First-principles data

1. BaScAuTe3 [P2_1/m]: PET-OMAD-S (machine-learned potential) bulk modulus 40 GPa
2. HgGa2Se2 [C2/m]: PBEsol bulk modulus 21 GPa
3. In4GaAs4N [I4/m]: PET-MAD-S 1.6 (machine-learned potential) bulk modulus 71 GPa
4. LaCuCoP2 [I-4m2]: PBEsol bulk modulus 78 GPa
5. SrAg4 [I4/mmm]: PET-OMAD-S (machine-learned potential) bulk modulus 59 GPa
6. Ta3SiGe5 [C2]: r²SCAN bulk modulus 169 GPa
7. W3S4Te2 [Cm]: rVV10 bulk modulus 52 GPa
8. Ca2HFBr2 [P-4m2]: HSE06+D3(BJ) bulk modulus 34 GPa
9. MoCrC [P3m1]: PBEsol bulk modulus 278 GPa
10. Rb2SrSe2O8 [R-3m]: MACE-MPA-0 (machine-learned potential) bulk modulus 31 GPa
11. SrCoAsO6 [P312]: PBEsol bulk modulus 116 GPa
12. Co7Cu [Imm2]: PBEsol bulk modulus 232 GPa
13. Sn2SeSO10 [C2]: PBEsol bulk modulus 57 GPa
14. ordered HfIn0.5Al0.5 [P4/mmm]: PET-OMAD-S (machine-learned potential) bulk modulus 107 GPa
15. ordered LaZn3Si0.5Ge0.5 [Amm2]: HSE06 bulk modulus 78 GPa
16. LaGaSbBi [C222_1]: PET-OMat-S (machine-learned potential) bulk modulus 49 GPa
17. La4PdPtN4 [Cmmm]: r²SCAN bulk modulus 122 GPa
18. ordered SrNi2Ge0.5Si0.5 [P-3m1]: PBEsol bulk modulus 82 GPa
19. MoIr2Rh4Ga [P4/mmm]: r²SCAN bulk modulus 286 GPa
20. ordered Mg1.5Zn0.5GeO4 [R-3m]: rigid-ion Morse (force field) bulk modulus 173 GPa
21. Mn6Fe3Co2Ge [Cmmm]: PET-OMat-S (machine-learned potential) bulk modulus 130 GPa
22. Mo2AlC [R3m]: PBEsol bulk modulus 206 GPa
23. Ag2SnSeTe2 [Cmc2_1]: PBEsol bulk modulus 47 GPa
24. CoNi2 [Immm]: PBEsol bulk modulus 236 GPa